{"formula": "overall reaction W(CO)₆(g) + 6 H₂O(g) → W(s) + 6 CO₂(g) + 6 H₂(g)", "xc": "CCSD(T) with measured sublimation enthalpies", "reaction enthalpy at 298 K [eV]": 0.57}
{"formula": "the reaction Cu(hfac)(vtms)(g) + 3 Al(CH3)3(g) → CuAl2(s) + Al(hfac)(CH3)2(g) + vtms(g) + 7/3 CH3CCH(g) + 35/6 H2(g)", "case": "hfac: hexafluoroacetylacetonate, vtms: vinyltrimethylsilane, SiC5H12", "xc": "CCSD(T) with measured sublimation enthalpies and rev-vdW-DF2's formation energy of the solid", "reaction enthalpy at 298 K [eV]": 3.76}
{"formula": "reaction Rh(hfac)(CO)2(g) + 3 O3(g) + 9/2 H2(g) → Rh(s) + CF3CHO(g) + CO2(g) + 3 CO(g) + 3 O2(g) + CH4(g) + H2O(g) + 3 HF(g)", "case": "hfac: hexafluoroacetylacetonate", "xc": "ωB97M-V with measured sublimation enthalpies", "remark": "this method missed its lab check", "reaction enthalpy at 298 K [eV]": -13.71}
{"formula": "reaction 5 MoO2Br2(g) + 8 SiHCl3(g) + 18 H2(g) → Mo5Si3(s) + 5 SiBr2(g) + 24 HCl(g) + 10 H2O(g)", "xc": "ωB97M-V with measured sublimation enthalpies and rev-vdW-DF2's formation energy of the solid", "remark": "this method missed its lab check", "reaction enthalpy at 298 K [eV]": 9.92}
{"formula": "reaction ScCp3(g) + 5/4 SiH3Cl(g) → ScSi(s) + 3 CpH(g) + 1/4 SiHCl3(g) + 1/2 HCl(g)", "xc": "ωB97M(2) with measured sublimation enthalpies and rev-vdW-DF2's formation energy of the solid", "remark": "the same calculation in ωB97M-V missed its lab check", "reaction enthalpy at 298 K [eV]": 1.94}
{"formula": "reaction Co(acac)2(g) + 5/3 (CH3)2NNH2(g) → Co(s) + 5/3 CH3NCH2(g) + 5/3 HCN(g) + 4 CO(g) + 13/3 CH4(g)", "case": "acac: acetylacetonate", "xc": "ωB97M-V with measured sublimation enthalpies", "remark": "this method missed its lab check", "reaction enthalpy at 298 K [eV]": 2.47}
{"formula": "reaction Ti(N(CH3)2)2Cl2(g) + 3 SiH2I2(g) → TiSi2(s) + 2 CH3NCH2(g) + SiCl2(g) + H2(g) + 6 HI(g)", "xc": "ωB97M-V with measured sublimation enthalpies and rev-vdW-DF2's formation energy of the solid", "remark": "this method missed its lab check", "reaction enthalpy at 298 K [eV]": 6.67}
{"formula": "reaction Ru(CH3)Cp(CO)2(g) + 23/4 NH3(g) → Ru(s) + 23/4 HCN(g) + 2 CO(g) + 37/4 H2(g) + 1/4 CH4(g)", "xc": "ωB97M(2) with measured sublimation enthalpies", "remark": "the same calculation in ωB97M-V missed its lab check", "reaction enthalpy at 298 K [eV]": 10.83}
{"formula": "reaction Pt(acac)2(g) + 3/4 Zn(C2H5)2(g) → Pt(s) + 3/4 Zn(g) + 7/4 Hacac(g) + 15/8 C2H4(g) + 1/2 CO(g)", "case": "Hacac: acetylacetone (enol), acac: acetylacetonate", "xc": "ωB97M(2) with measured sublimation enthalpies", "remark": "the same calculation in ωB97M-V missed its lab check", "reaction enthalpy at 298 K [eV]": 0.67}
{"formula": "reaction Ti(N(CH3)2)3Cp(g) + 4 Al(CH3)3(g) + 9/2 H2(g) → Al3Ti(s) + AlCp(g) + 3 HCN(g) + 15 CH4(g)", "xc": "CCSD(T) with measured sublimation enthalpies and rev-vdW-DF2's formation energy of the solid", "reaction enthalpy at 298 K [eV]": -3.07}
{"formula": "the reaction Cu(acac)2(g) + Si2H6(g) → Cu(s) + 2 SiH3OC(CH3)(CHC(CH3)(O))(g)", "case": "acac: acetylacetonate", "xc": "ωB97M(2) with measured sublimation enthalpies", "remark": "the same calculation in ωB97M-V missed its lab check", "reaction enthalpy at 298 K [eV]": -1.67}